Simulation summary

Ag1 Rh1 S2 (R-3m, #166) was studied in r2SCAN+rVV10, where its density equals 5.99 g/cm³, its energy above competing phases equals -5 meV/atom and its cohesive energy equals 4.24 eV/atom.
Within BEEF-vdW, LiIr2Si (Fm-3m) is found to have a density of 14.10 g/cm³ and a states at Fermi level of 0.23 per eV per atom.
In experiments on P2 Zn1 (phase not stated), the density is 3.51 g/cm³. P2 Zn1 (P4<sub>2</sub>/ncm, #138) was studied in r2SCAN+rVV10, where its density equals 3.66 g/cm³, its cohesive energy equals 2.98 eV/atom and its states at Fermi level equals 0.312 per eV per atom.
Mn4 Si5 W2 (Ibam, #72) was studied in r²SCAN, where its density equals 8.76 g/cm³, its energy above competing phases equals 49 meV/atom, its cohesive energy equals 5.03 eV/atom and its states at Fermi level equals 0.64 per eV per atom.
F1 N5 Sc6 (C2/m, #12) was studied in r²SCAN, where its density equals 4.31 g/cm³, its energy above competing phases equals -7 meV/atom, its cohesive energy equals 6.39 eV/atom and its states at Fermi level equals 0.23 per eV per atom.
Co1 Sc3 (Pnma, #62) was studied in r²SCAN, where its density equals 3.99 g/cm³, its energy above competing phases equals 22 meV/atom, its cohesive energy equals 4.32 eV/atom and its states at Fermi level equals 0.98 per eV per atom.
Within r²SCAN, Mg5Sn2 (Ibam) is found to have a density of 3.69 g/cm³, an energy above competing phases of 85 meV/atom, a cohesive energy of 2.29 eV/atom and a states at Fermi level of 0.36 per eV per atom.
Ni1 Si1 Zr1 (Pnma, #62) was studied in r²SCAN, where its density equals 6.63 g/cm³, its energy above competing phases equals -36 meV/atom, its cohesive energy equals 5.94 eV/atom and its states at Fermi level equals 0.16 per eV per atom.
Ba5Ag6C32 (C2/m) was studied in r2SCAN+rVV10, where its density equals 4.58 g/cm³, its energy above competing phases equals 25 meV/atom, its cohesive energy equals 6.54 eV/atom and its states at Fermi level equals 0.19 per eV per atom.
Cd1 H1 Li1 O4 Si1 (P2<sub>1</sub>, #4) was studied in r2SCAN+D4, where its density equals 3.98 g/cm³ and its energy above competing phases equals 50 meV/atom.
In the lab, CuNb2O6 (phase not stated) shows a density of 5.6 g/cm³. CuNb2O6 (Immm) was studied in r²SCAN, where its density equals 5.39 g/cm³, its energy above competing phases equals 37 meV/atom and its cohesive energy equals 6.14 eV/atom.
Within r²SCAN, Ga1 Re1 Si1 (I4mm, #107) is found to have a density of 11.55 g/cm³ and a cohesive energy of 5.29 eV/atom.